DFT results

* Li3Sc5Se8 [R-3m, No. 166]: r2SCAN computed band gap 0.0 eV
* CuGaSnSe4 [I-4, No. 82]: HSE06 computed band gap 1.4 eV; vs experimental value: CuGaSnSe4 (tetragonal): band gap = 1.42 eV
* La4Ge2Bi [I-42d, No. 122]: r2SCAN computed band gap 0.0 eV
* Tl6WO12 [R-3, No. 148]: HSE06 computed band gap 1.4 eV
* monoclinic CaC2-III: HSE06 computed band gap 3.6 eV
* LuCuS2 [P3m1]: DD-r2SCANH with spin-orbit coupling computed band gap 2.5 eV
* LiNbO3-type ZnSnO3: DD-r2SCANH with spin-orbit coupling computed band gap 4.2 eV; vs experimental value: band gap = 3.4 eV
* SrCuF4 [I4/mcm]: HSE06 computed band gap 5.6 eV
* lithium niobate-type MgTiO3: HSE06 computed band gap 5.1 eV; vs experimental value: MgTiO3 (geikielite, R-3): band gap = 3.7 eV
* PbGeO3 [R-3, No. 148]: DD-RSH-CAM with spin-orbit coupling computed band gap 4.9 eV; vs experimental value: PbGeO3 (phase not stated): optical gap = 3.94 eV (powder, nanostructure, flower-like microstructures of nanorods 100-300 nm wide, optical absorption edge)
* Ba3TaNb4O15 [P4/mbm, No. 127]: HSE06 computed band gap 0.0 eV
* Ga2V4O9 [P-3c1]: HSE06 computed band gap 2.3 eV